1. [TiF2(OH)2(H2O)2] in water, singlet with a distorted octahedral ligand arrangement: B3LYP-D4/C-PCM with no outer waters bond distance between Ti and F 1.858 Å, Ti–OOH distance 1.815 Å, shortest titanium–water bond length 2.276 Å, longest Ti–O(aqua) distance 2.283 Å